Computed values

Compound; Space group; Case; Functional; Result; measured
AgGaTe2; I-42d; gap: HSE06, wavelength: 440, thickness: 500; r²SCAN with independent particles and HSE06's gap; "variation of the optical absorption onset with polarisation 0.16 eV; absorption coefficient at 440 nm 41.34 per μm; theoretical maximum solar cell efficiency for a film 500 nm thick 29.3 %; ion-clamped dielectric constant within the independent-particle approximation (IPA) 9.18"; electronic permittivity 11.86 (in the basal plane, 300 K)
Th2S3-type titanium(III) oxide; -; -; r²SCAN with independent particles and HSE06's gap; "variation of the optical absorption onset with polarisation 0.48 eV; ion-clamped dielectric constant within the independent-particle approximation (IPA) 13.35; theoretical maximum solar cell efficiency for a film 500 nm thick 24.1 %; absorption coefficient at 589 nm 37.24 per μm"; Ti2O3 (R-3c): electronic permittivity 27.7 (along c, IR reflectance oscillator fit)
Mn5O8; C2/m, no. 12; gap: HSE06, wavelength: 193, thickness: 500; r²SCAN+U with independent particles and HSE06's gap; "variation of the optical absorption onset with polarisation 0.32 eV; absorption coefficient at 193 nm 104.33 per μm; theoretical maximum solar cell efficiency for a film 500 nm thick 12.4 %; ion-clamped dielectric constant within the independent-particle approximation (IPA) 6.08"; -
hexagonal delafossite copper scandium oxide; -; gap: HSE06, wavelength: 589, thickness: 500; r²SCAN with independent particles and HSE06's gap; "variation of the optical absorption onset with polarisation 0.18 eV; absorption coefficient at 589 nm 0.00 per μm; theoretical maximum solar cell efficiency for a film 500 nm thick 0.4 %; ion-clamped dielectric constant within the independent-particle approximation (IPA) 4.82; reciprocal dispersive power 14.9"; -
NaInW2O8; P2/c; gap: HSE06, wavelength: 589, thickness: 500; r²SCAN with independent particles and HSE06's gap; "variation of the optical absorption onset with polarisation 0.07 eV; absorption coefficient at 589 nm 0.00 per μm; theoretical maximum solar cell efficiency for a film 500 nm thick 0.0 %; ion-clamped dielectric constant within the independent-particle approximation (IPA) 4.22; reciprocal dispersive power 28.9"; -
A-site-ordered perovskite NdCu3Fe4O12; -; -; r²SCAN+U with independent particles and r²SCAN+U's gap; "variation of the optical absorption onset with polarisation 0.00 eV; ion-clamped dielectric constant within the independent-particle approximation (IPA) 10.77; absorption coefficient at 589 nm 24.96 per μm; theoretical maximum solar cell efficiency for a film 50 nm thick 25.1 %"; -
Zn3TeSe2; Cc, no. 9; gap: own, wavelength: 589, thickness: 500; r²SCAN with independent particles and r²SCANh's gap; "variation of the optical absorption onset with polarisation 0.07 eV; absorption coefficient at 589 nm 0.00 per μm; theoretical maximum solar cell efficiency for a film 500 nm thick 14.6 %; ion-clamped dielectric constant within the independent-particle approximation (IPA) 6.51"; -
Fe9O10; P-1, no. 2; gap: own, wavelength: 633, thickness: 200; r²SCAN+U with independent particles and r²SCAN+U's gap; "variation of the optical absorption onset with polarisation 1.16 eV; absorption coefficient at 633 nm 4.55 per μm; theoretical maximum solar cell efficiency for a film 200 nm thick 22.8 %; ion-clamped dielectric constant within the independent-particle approximation (IPA) 5.75"; -